First-principles data

Formula	Space group	Case	Method	Remark	Result
otherwise H-terminated Si(001)-(2×1) with a top layer of Ge	-	reaction GeH2* → Ge* + H2(g) (elimination from an adsorbed fragment; the group's H leaves with one of its own H atoms) bridging neighbouring atoms of two dimers in one row (Ge and Ge), slab model with a 2.36 nm² lateral cell	ωB97M-V//r2SCAN+rVV10	not checked against measurements; a lower path may exist	barrier height 1.82 eV; E$_a$,rev (from adsorbed products) 1.13 eV
ferroelectric orthorhombic hafnium oxide	-	Si$_{\mathrm{Hf}}$, charge -1, spin 1/2, about C1 symmetry, nucleus: O with 1 Si at 1.70 Å and 2 Hf at 2.09 to 2.24 Å, 1.7 Å from the atom with the most spin	r2SCAN on HSE06 geometries	the electron may be partly the host's own	spin density integrated over the atom's Voronoi cell 0.036 electrons
SiOCH model surface of methylated a-SiO$_2$ (2.8 Si-CH$_3$/nm², 1.4 OH/nm²)	-	reaction [C4H12NSi]* + Ru(acac)2(CO)2 → [C4H12NSi]Ru(acac)2(CO)* + CO (Ru(acac)2(CO)2 = bis(acetylacetonato)dicarbonylruthenium) at a full inhibitor layer of bis(dimethylamino)dimethylsilane (bound by SiMe2(NMe2)2 + H* → SiC4H12N* + C2H7N; 0.7 per nm²), 1.45 nm² of surface per supercell	r2SCAN+rVV10	one patch of a glass that a learned potential made; the slab may have a lower form	Bader atomic charge of the N atom taking part in the reaction, at the transition state -1.40 e; Bader atomic charge of the Ru atom taking part in the reaction, at the transition state 1.35 e; Bader atomic charge of the C atom taking part in the reaction, at the transition state 1.15 e
Y3Zn11	Immm	r2SCAN structure, axes a < b < c	r2SCAN + Boltzmann transport with a constant mean free path	not checked against measurements	transverse ordinary magnetoresistance Δρ/ρ$_0$ (three-axis mean, B × mean free path = 100 T·nm) 3.6 %; transverse ordinary magnetoresistance Δρ/ρ$_0$ (three-axis mean, B × mean free path = 1000 T·nm) 82 %; orbital Δρ$_∥$/ρ$_0$ averaged over three axes at Bℓ = 100 T·nm 1.6 %; orbital Δρ$_∥$/ρ$_0$ averaged over three axes at Bℓ = 1000 T·nm 27 %
reactant complex of the gas-phase ligand exchange Rh(acac)3 + AlH3 → RhH(acac)2 + AlH2(acac)	-	singlet; acac: acetylacetonate	PW6B95-D3(BJ)//ωB97X-D3(BJ)	not checked against measurements	298 K enthalpy referenced to the isolated reactants -97.0 kJ mol⁻¹
hydrogen-passivated Si(100)-2×1 surface with a single H on every dimer atom	-	F atom (in C5H6F3O2; bonded to C; one of 3 alike) of reacted trifluoroacetylacetone (enol) (turned into C5H6F3O2 (with H from the slab, on Si)), surface coverage 0.85 nm⁻²	r2SCAN ΔSCF on r2SCAN+rVV10 geometries	its lab check passed, but had no case like this; other products may be lower	F 1s binding energy (referenced to the vacuum level of the adsorbate-free surface, calibrated to one measured line) 692.27 eV
the reaction Ti(CH3CH(CH3)O)* → Ti(CH3C(CH3)O)* + H* on Al-terminated γ-TiAl(110)	-	-	RPBE//rev-vdW-DF2	this method puts whole depositions too far uphill; may include the slab's own magnetism	reaction energy with each species adsorbed separately 0.33 eV
180° domain wall on (110) in polar orthorhombic (Pca21) Hf$_{0.5}$Zr$_{0.5}$O$_2$	-	a twin that exchanges a and b, by the operation (b,a,-c), cations ordered in planes that alternate along c	r2SCAN+rVV10	not checked against measurements	domain wall energy per unit area 520.3 mJ/m²; barrier for the whole wall to move one step, with oxygen staying in its cation tetrahedron 106.7 mJ/m²; critical field for rigid domain-wall motion at 0 K with oxygen remaining in its cation tetrahedron 13 MV/cm; polarization change across the domain wall, O staying in its cation tetrahedron 107.8 μC/cm²; excess length normal to the domain wall 5 pm
gas-phase reaction Zr(CH2tBu)Cl3 → ZrCl3 + CH2tBu	-	-	PBE0-D3(BJ)	not checked against measurements	enthalpy of bond dissociation at 298 K 275.7 kJ mol⁻¹; ΔS(298 K, 1 bar) for the reaction 186 J/(mol K)
gaseous Sn(NEtMe)⁻	-	triplet, anion of: (ethylmethylamido)tin	r2SCAN-D4//ωB97X-D3(BJ)	the singlet is spin-contaminated, so the true gap is probably about twice this	S–T gap E$_{singlet}$ − E$_{triplet}$ (without ZPVE) 0.17 eV
Al at the Σ3 (111)[1-10] symmetric tilt grain boundary (coherent twin) in fcc Cu	-	substituting for Cu, 3.01 solute atoms per nm²	r²SCAN	the solute's site lies off the boundary plane	d$_{min}$(Al-Cu) 2.53 Å; Bader charge on the aluminum solute 1.74 e; expansion normal to the boundary relative to the clean boundary 0.04 Å
3C-SiC	F-43m	N migration by the vacancy mechanism, path: the lowest for long-range travel, on Si's site, paired with a vacancy of Si, charge -1	GGA-PBEsol	a rival form or path lies close; not checked against measurements	activation volume for migration (positive when the barrier increases with pressure) 8.6 Å3; strain derivative of the migration barrier for biaxial strain in the (001) plane (tensile positive), minimum over orientations -216 meV/%; rate of change of the diffusion barrier with equibiaxial tensile strain in the (001) plane, highest value over orientations -74 meV/%; min. dE_m/dε over orientations (uniaxial stress ∥ [110], tensile ε > 0) -220 meV/%; highest change in migration barrier per unit tensile strain over all orientations, uniaxial stress along [110] 141 meV/%